vdW-DF-cx run on P8SiSn3Zn4 (C2, No. 5) (remark: doubtful: it includes the strain energy of another functional's geometry) finished: E_mix (ref. ZnSnP2 and ZnSiP2, both I-42d) = 12.32 meV atom⁻¹